Computed values

crystal  case  theory  remark  energy change on moving the solute from its most stable site in bulk Ru to this site (negative if bound) [eV]
interstitially dissolved oxygen at the asymmetric 22° boundary between (10 -9 -1 7) and (5 -11 6 7) facing planes in hcp ruthenium  stability rank 3 (of 136 sites, from the most stable down) by ML interatomic potential, 0.84 solute atoms per nm² of area  PBEsol  not checked against measurements; the solute changed the boundary's structure  -2.52